DFT results

Crystal & Symmetry & System & Functional & Remark & Result \\
\hline
NaMg$_2$AlS$_4$ & #121 & - & PBEsol & - & c$_{33}$ 40.46 GPa; c$_{44}$ 26.53 GPa; Poisson's ratio (Hill) 0.360; polycrystalline P-wave velocity 5.527 km/s; transverse elastic wave velocity in the polycrystal 2.582 km/s; Debye temperature derived from elastic moduli 306.7 K \\
Rb$_5$CuSb$_2$ & #166 & - & PET-OMat-S+D3(BJ) (machine-learned potential) & - & incompressibility 15 GPa \\
Ti4C5 & I4/m & - & PBEsol+DMFT & - & largest paramagnetic-state d-shell local moment at long times 0.052 Bohr magnetons; largest instantaneous d-shell moment m$_{inst}$ 1.474 Bohr magnetons; quasiparticle mass renormalisation 1.021 \\
Mo2RhNi & I4/mmm & - & SCAN & doubtful: the average over energy may be far from the value at the Fermi level itself, and can even change the other way & DOS near E$_F$ (about ±0.2 eV) 0.881 states/eV per atom; ⟨v$_F$⟩ 3.718 10⁵ m/s \\
AgAl & #6 & - & r2SCAN & - & λ$_e$-ph 0.344; electronic mean free path at T = 300 K 12.55 nm \\
Ti$_2$Mo$_2$C$_3$ & #12 & under biaxial strain of +1.5% in the (001) plane & r2SCAN & - & volume per atom 12 A^3/atom \\
Au2Cu2Sn & I4mm & - & HSE06 & without LO-TO splitting & highest-frequency Γ mode without LO–TO splitting 152 1/cm \\
SrCaCl$_4$ & #123 & m/n superlattice, m = 1, n = 1 & CAM-B3LYP & - & theoretical band-gap energy 9.3 eV \\